DFT results

AlN(10-10), with one OH on each top Al and one H on each top N, etch step *Al + *NH2 + HBr(g) → *Al-Br + NH3(g) (HBr turning NH2 into NH3; once the site has reacted with 1 HBr), 0.93 nm² cell | r²SCAN+rVV10 (remark: the surface is metastable, as it has a lower form) | ZPE correction to the reaction energy (separated reactants → separated products): 0.05 eV
LiF(100), ligand transfer F* + Ga(CH3)3 → CH3* + GaF(CH3)2, which hands CH3 to a top Li atom (originally bonded to 5 F), 1.18 nm² cell | r²SCAN+rVV10 (remark: the ligand ends on another atom) | ZPE correction to the reaction energy (separated reactants → separated products): -0.04 eV
a-Zn₂SiO₄, reaction Si-O + HCl → Si-Cl + H-O of one molecule with one Si-O bond, at one 1.65 Å bond picked for a low transition state, with the attacked Si bonded to 4 O, and the leaving O to 1 Si and 3 Zn at angles of 89°, 121° and 123° to the bond | r²SCAN+rVV10 (remark: a learned potential made the glass; other bonds change too; the molecule splits at another bond first; the attacked bond doesn't fully break) | ΔE_ZPE for the reaction (starting from the free gas and the empty glass): 0.17 eV
hydroxylated α-Al2O3(1-102), with 4.1 terminal OH and 4.1 bridging OH per nm², etch step *Al + *OH + HCl(g) + H2O(g) → *Al-Cl + H2O(g) + H2O(g) (HCl turning OH into H2O, with H2O as the proton's relay), 1.22 nm² cell | r²SCAN+rVV10 (remark: the path is probably at a poor site) | ZPE correction to the reaction energy (separated reactants → separated products): 0.05 eV
clean InN(0001)-2×2 with In adatoms, reaction HCl(g) → Cl* + H* (dissociative adsorption; Cl goes to the In adatom and H to the In rest atom) at an adatom and the nearest rest atom (bare In and bare In), 1.30 nm² cell | r²SCAN+rVV10 (remark: its electronic state is in doubt; the path was followed in a higher electronic state) | zero-point vibrational energy (ZPVE) correction to the reaction energy of the product relative to the separated reactants: 0.02 eV
bare CoO(100) surface, ligand transfer O* + SO2Cl2 → O-SO2Cl* + Cl*, which hands Cl to a top Co atom (originally bonded to 5 O), 1.42 nm² cell | r²SCAN+rVV10 (remark: includes a rearrangement of the surface) | zero-point vibrational energy correction to the reaction energy, separated reactants to product: 0.06 eV
bare tetragonal SrTiO3(001), TiO2-ended, etch step *TiF3 + HF(g) → *TiF3-F + H (on 1 O), where F is shared with Ti, Sr and Sr (HF splitting its H-F bond; once the site has reacted with 3 HF), 1.21 nm² cell | r²SCAN+rVV10 (remark: other bonds change too; the product isn't quite the equation's) | zero-point vibrational energy correction to the reaction energy, separated reactants to product: 0.11 eV
F-terminated Si₀.₅Ge₀.₅(100)-(2×1) with one F per dimer atom, etch step (*Ge)2(*GeF)SiF + F2(g) → (*Ge)(*GeF)SiF2 + *GeF (F2 breaking the Si-Ge back bond), at the Si that starts bonded to F at 1.59, Ge at 2.38, Ge at 2.38 and Ge at 2.46 Å, whose 2.38 Å bond breaks, 1.22 nm² cell | r²SCAN+rVV10 (remark: one random arrangement of the alloy) | change in zero-point energy from the separated reactants to the product: 0.06 eV
fluorine-terminated silicon (111) with one Si-F bond per top-layer atom, etch step Cl2(g) → Cl (on a further Si) + Cl (on a further Si), with the surface's Si-Si and Si-Si parted, and Si-F formed (the first reaction of Cl2 near the Si-Si back bond of (*Si)SiF3; once the site has reacted with 2 F2), 1.15 nm² cell | r²SCAN+rVV10 (remark: a ligand bridges two atoms, which the equation doesn't show; an adsorbed atom starts beneath the surface) | change in zero-point energy from the separated reactants to the product: 0.04 eV
Ta(110) with 0.8 F per nm² on its terrace, etch step *TaF + *F → TaF2(g) (the Ta is an adatom, and takes F from the terrace), 1.23 nm² cell | r²SCAN+rVV10 (remark: the open-shell product is less sure) | zero-point contribution to ΔE_rxn to the separated products: -0.04 eV
bare Pt(111), reaction GaMe3 → GaMe2* + Me* (dissociative adsorption), 1.07 nm² cell | r²SCAN+rVV10 (remark: its electronic state is in doubt) | zero-point vibrational energy (ZPVE) correction to the reaction energy of the product relative to the separated reactants: 0.03 eV
Ge(111) with one H bonded to every outermost Ge atom, etch step Cl(g) → Cl (on its neighbour Ge), with the surface's Ge-Ge parted (the first reaction of Cl• near the Ge-Ge back bond of (*Ge)GeCl3; once the site has reacted with 2 HCl), 1.25 nm² cell | r²SCAN+rVV10 (remark: its electronic state is in doubt; without the halogen atom's spin-orbit coupling) | zero-point vibrational energy correction to the reaction energy, separated reactants to product: 0.03 eV
amorphous Si3N4 with 4.3 F and 4.3 NH per nm², etch step F2(g) → F (on a further H) + F (on a further N), with the surface's N-H parted, which frees HF (the first reaction of F2 near the Si-N back bond of (*N)3SiF), near the site: one N that starts bonded to Si at 1.74, Si at 1.77 and Si at 1.79 Å, 1.16 nm² cell | r²SCAN+rVV10 (remark: its edge-sharing tetrahedra may be unusually reactive; one patch of a glass that a learned potential made; one site of one small amorphous model; the surface is metastable, as it has a lower form) | change in zero-point energy from the separated reactants to the product: 0.06 eV
bare (0001) surface of hexagonal La₂O₃, etch step F2(g) → F (on 2 La and 1 O) + F (on 3 La), with the surface's La-O formed (F2 breaking its F-F bond), 1.20 nm² cell | r²SCAN+rVV10 | change in zero-point energy from the separated reactants to the product: 0.04 eV
adsorbate-free β-Ga₂O₃(010), etch step *OH + *OH → *O + H2O(g) (H2O forming from OH and a neighbouring OH; once the site has reacted with 2 HCl), 1.37 nm² cell | r²SCAN+rVV10 (remark: the initial surface may have a lower form; the surface is metastable, as it has a lower form) | zero-point contribution to the reaction energy, to separated products: -0.11 eV
amorphous Nb2O5, reaction Nb-O + HCl → Nb-Cl + H-O of one molecule with one Nb-O bond, at one 1.94 Å bond picked as typical, with the attacked Nb bonded to 7 O, and the leaving O to 2 Nb at an angle of 166° to the bond | r²SCAN+rVV10 (remark: a learned potential made the glass; other bonds change too; the molecule falls apart with no barrier; the attacked bond doesn't fully break) | ΔE_ZPE for the reaction (starting from the free gas and the empty glass): 0.16 eV
α-cristobalite SiO2(101) with 4.9 single silanols per nm², etch step (*O)SiF3 + HCl(g) + NH3(g) → *OH + NH3(g) + SiClF3(g) (HCl breaking the last Si-O back bond, with NH3 as the proton's relay; once the site has reacted with 2 HF), 1.63 nm² cell | r²SCAN+rVV10 | ZPE correction to the reaction energy (separated reactants → separated products): 0.10 eV
adsorbate-free Mo(110), reaction CoCp2 → Co(C5H5)* + C5H5* (dissociative adsorption), 1.12 nm² cell | r²SCAN+rVV10 | zero-point vibrational energy (ZPVE) correction to the reaction energy of the product relative to the separated reactants: -0.07 eV
(011̄2) surface of InF₃, ligand transfer F* + TiCl4 → Cl* + TiFCl3, which hands Cl to a top In atom (originally bonded to 6 F; already with 2 Cl in place of as many F), 1.17 nm² cell | r²SCAN+rVV10 (remark: the ligand ends on another atom) | ZPE correction to the reaction energy (separated reactants → separated products): 0.00 eV
bare RuO₂(110) surface, etch step CCl4(g) → CCl3 (on 1 Ru) + Cl (on 1 Ru), where the CCl3 is held only through its Cl, with no bond from its C to the surface (CCl4 breaking its C-Cl bond), 1.18 nm² cell | r²SCAN+rVV10 (remark: a far lower form of the product probably exists; r2SCAN+rVV10's magnetism here may be an artefact) | zero-point vibrational energy correction to the reaction energy, separated reactants to product: 0.01 eV